[PBEsol on rescaled r²SCAN geometries] tantalum nitride in P-62m, diffusion of interstitial He (remark: not checked against measurements): diffusion barrier along [001] without ZPE correction = 0.14 eV, ZPE-corrected migration barrier in the [001] direction (ZPE from r2SCAN) = 0.09 eV
[binary-encounter-Bethe (BEB) theory on G0W0 levels//ωB97X-D3(BJ)] gaseous SiMe3(vinyl), name: vinyltrimethylsilane (remark: not checked against measurements): total electron ionization cross section at 10 eV = 0.00563 Å², total electron ionization cross section at 12 eV = 0.636 Å², total electron ionization cross section at 15 eV = 2.50 Å², total electron ionization cross section at 20 eV = 6.93 Å², total electron ionization cross section at 30 eV = 13.1 Å², total electron ionization cross section at 50 eV = 17.7 Å²
[RPBE//r²SCAN+rVV10] GaF₃(01-12) at its fivefold site, reaction Ga(NH2)3* → Ga vacancy + Ga(NH2)3(g) at a top Ga atom (originally bonded to 5 F), 2.01 nm² slab cell (remark: not checked against measurements): energy cost of releasing the etch product from the surface into the gas phase = 3.22 eV
[ωB97M-V/SMD//B3LYP-D4] NH₃-assisted hydrolysis of the Ge–Si bond in the SiGe cluster model GeH₂(OH)-SiH₃ in aqueous solution, extra explicit H2O: 3, etchant: 1 mol/L, pathway: direct, no adduct (remark: this method missed its lab check): reactant complex (RC) electronic energy relative to infinitely separated reactants = -30.1 kJ/mol, electronic energy of the first transition state relative to the separated reactants (Ge-O forms, Ge-Si breaks and H transfer) = 69.9 kJ/mol, ΔEel(INT, bond cleaved, new group on the central atom) vs. separated reactants = 50.7 kJ/mol, electronic energy change from the isolated reactants to transition state 2 (hydrogen transfer) = 74.1 kJ/mol, relative electronic energy of the product complex (separated reactants set to zero) = -50.2 kJ/mol
[harmonic transition-state theory on r²SCAN+rVV10//rev-vdW-DF2] reaction Ti(CH3NCH2)(N(CH3)2)2(Cp)* → Ti(N(CH3)2)2(Cp)* + CH3NCH2* on Si-terminated TiSi(210) (axes b < c < a) (remark: the same calculation in rev-vdW-DF2 missed its lab check on barriers; the barrier may be too low, as DFT didn't follow the whole path): decadic logarithm of the forward rate coefficient in s⁻¹ at 200 °C = 11.0, decadic logarithm of the forward rate coefficient in s⁻¹ at 300 °C = 11.3, decadic logarithm of the forward rate coefficient in s⁻¹ at 400 °C = 11.5, log10 of the site-normalized backward rate constant in s⁻¹ at unit coverages, 300 °C = -0.4
[r²SCAN+rVV10] α-cristobalite SiO₂(101) surface with 4.9 single silanol groups per nm², band of the O-H stretch of hydrogen-bonded OH bonded to Si (one mode per cell) at the reacting site after the step O-Hf(OMe)3* → O-HfH(OMe)2* + H2C=O (earlier: Hf(OMe)4 monomer binds at O-H and loses OMe as MeOH), 1.6 nm² per periodic cell (remark: not checked against measurements; the product may have lower forms): out-of-plane IR intensity per cell = 280 km/mol
[r²SCAN+rVV10] H-terminated Si(100)-(2×1), one H per dimer atom, etch step (*Si)SiBr3 + Br(g) → *Si• + SiBr4(g) (Br• breaking the last Si-Si back bond; once the site has reacted with 2 HBr), 1.18 nm² slab cell: change in zero-point energy from the adsorbed state to the transition state = -0.01 eV
[r²SCAN+rVV10 + transition-state theory with a kT/h prefactor] a regular Si-O bond near the interface of monoclinic HfO2(001) on amorphous SiO2, 0.6 Å into the amorphous SiO2 from interface 1, total charge 0, reaction: Si-O + HF → Si-F + H-O (remark: one path at one site in one model; the bonds that change differ from those named; an end point may not be fully relaxed; the path dips below its end; not checked against measurements): log10 of the ZPE-corrected reverse rate constant in s⁻¹ at 125 °C = 0.6, log10 of the ZPE-corrected reverse rate constant in s⁻¹ at 400 °C = 5.9
[rev-vdW-DF2] F(ads) on TaSi₂(10-12) (Si termination, Cl precoverage 3.9 nm⁻²), slab cell with a surface area of 1.53 nm²: minimum adsorbate–surface F–Si distance = 1.63 angstrom
[PBE0-D3(BJ)/SMD//B3LYP-D4] H₃O⁺-assisted cleavage of the Si–N bond of Si(NH₂)F₂-N(SiH₃)₂ (a Si3N4 model cluster) by H₃PO₄ in water, 1 M pre-complexed etchant, +3 explicit H2O, associative route (remark: this method missed its lab check): ΔG of adduct intermediate IM4 with respect to the separate reactants at 25 °C = -49.2 kJ/mol, G(TS5, Si–N cleavage) − G(separated reactants) at 25 °C = -19.3 kJ/mol, relative free energy of the product complex (PC) at 25 °C, with the sum of the isolated reactants set to zero = -58.7 kJ/mol
[r2SCAN meta-GGA] titanium disilicide in Cmcm, diffusion of interstitial Os, setting with a shortest and b longest: magnetic moment of Os at the transition state = 0 Bohr magnetons, relaxation volume at the saddle point = 27.3 Å^3, minimum Os-Si distance at the transition state = 2.27 angstrom, minimum Os-Ti distance at the transition state = 2.68 angstrom
[r2SCAN meta-GGA] amorphous oxide with a metal composition of In:Ga:Zn = 10:1:1, O atom (bonded to 2 In and 1 Ga; 3.05 Å from the defect) at an O vacancy (charge 0; the missing O was bonded to 2 Ga and 1 Zn; nearest metals Ga at 1.5 Å, Ga at 1.7 Å, Zn at 2.1 Å, Ga at 3.2 Å and In at 3.5 Å) (remark: such values missed their lab check; a learned potential made the glass; it may ionize in a larger cell): ¹⁷O quadrupole coupling C_Q (eQV_zz/h) = 3.94 MHz, EFG asymmetry parameter η = 0.14